Crystal; Space group; Case; Functional; Result
Ti5Al2C3; R-3m; +1% biaxial strain in the (11-20) plane; r²SCAN; "N(E) within ~0.2 eV of E_F 0.320 states/eV per atom; E_strain 2.954 meV atom⁻¹; average in-plane normal stress (+ tensile, − compressive) 3.530 GPa"
tetragonal Al3PtFe2; P4/mmm; -1% uniaxial strain along [100]; GGA-PBEsol; "N(E) within ~0.2 eV of E_F 0.720 states/eV per atom; spin polarization near the Fermi level -41.42 %; largest on-site spin moment 0.280 Bohr magnetons; E_strain 0.381 meV atom⁻¹; σ (uniaxial, tension positive) -1.084 GPa"
tetragonal Ag3Ti2; I4/mmm; -; AM05; "N(E) within ~0.2 eV of E_F 1.117 states/eV per atom; spin polarization near the Fermi level -1.92 %; largest on-site spin moment 0.485 Bohr magnetons"
CdI2-type PdTe2; -; +3% biaxial strain in the (10-10) plane, other dimensions held; MGGAC; "N(E) within ~0.2 eV of E_F 0.444 states/eV per atom; mean Fermi speed 5.501 10⁵ m/s"